DFT (PBE) run on Ba3HfTi2O9 in P4/mmm, +2% uniaxial strain along [001] finished: mean strain normal to the load axis = -0.465 %
PBE+D3(BJ) run on Al4Se3S in No. 156, +1% uniaxial strain along [11-20] finished: mean strain normal to the load axis = -0.227 %
DFT (PBE) run on HfWN2 in P-6m2, -1.6% uniaxial strain along [0001] finished: mean strain normal to the load axis = 0.444 %
r2SCAN meta-GGA run on Si2GeSn in No. 160, +0.8% uniaxial strain along [1-100] finished: mean strain normal to the load axis = -0.157 %
DFT (PBE) run on In2GaAlO6 in No. 146, +2% uniaxial strain along [0001] finished: mean strain normal to the load axis = -0.360 %
DFT (PBEsol) run on Pt2NiCuAl5 in No. 156, -1.5% uniaxial strain along [0001] finished: mean strain normal to the load axis = 0.771 %
DFT (PBEsol) run on YNbN2S in No. 187, -0.5% uniaxial strain along [0001] finished: mean strain normal to the load axis = 0.129 %
PBE+D3(BJ) run on 3R-MoS2 in R3m, -1% uniaxial strain along [0001] finished: mean strain normal to the load axis = 0.058 %
DFT (PBEsol) run on ScBi2GaO6 in R3, -1% uniaxial strain along [0001] finished: mean strain normal to the load axis = 0.170 %
DFT (PBE) run on Ag3Cu3N2 in No. 115, +0.75% uniaxial strain along [110] finished: mean strain normal to the load axis = -0.311 %
DFT (PBEsol) run on Sc3InN4 in No. 166, +0.8% uniaxial strain along [0001] finished: mean strain normal to the load axis = -0.152 %
DFT (PBEsol) run on In3As2Sb in P3m1, +0.75% uniaxial strain along [11-20] finished: mean strain normal to the load axis = -0.249 %
DFT (PBE) run on Ga3AlN4 in No. 156, -1.5% uniaxial strain along [0001] finished: mean strain normal to the load axis = 0.290 %
DFT (PBEsol) run on beta-manganese dioxide, -1% uniaxial strain along [001] finished: mean strain normal to the load axis = 0.292 %
DFT (PBEsol) run on Ga2AlP2As in No. 156, +1% uniaxial strain along [1-100] finished: mean strain normal to the load axis = -0.234 %
DFT (PBE) run on Mg3Cd2Zn3O8 in No. 156, -1.5% uniaxial strain along [1-100] finished: mean strain normal to the load axis = 0.505 %
DFT (PBE) run on Zn2SSe in No. 156, +1.5% uniaxial strain along [11-20] finished: mean strain normal to the load axis = -0.426 %
PBE+D3(BJ) run on SnPtSe4 in No. 164, +1% uniaxial strain along [11-20] finished: mean strain normal to the load axis = -0.459 %
DFT (PBEsol) run on Li4In2GaAs in R-3m, +0.8% uniaxial strain along [11-20] finished: mean strain normal to the load axis = -0.263 %
DFT (PBEsol) run on HfNbSi2C4 in No. 156, +0.75% uniaxial strain along [0001] finished: mean strain normal to the load axis = -0.190 %
DFT (PBE) run on Pb2AlNbO6 in No. 123, +1% uniaxial strain along [110] finished: mean strain normal to the load axis = -0.272 %
DFT (PBE) run on AlGaN2 in No. 156, -1.5% uniaxial strain along [1-100] finished: mean strain normal to the load axis = 0.361 %
DFT (PBE) run on Ca2TiSiO6 in No. 123, -1.5% uniaxial strain along [001] finished: mean strain normal to the load axis = 0.375 %
DFT (PBEsol) run on dimanganese arsenide in No. 129, -2.4% uniaxial strain along [110] finished: mean strain normal to the load axis = 0.474 %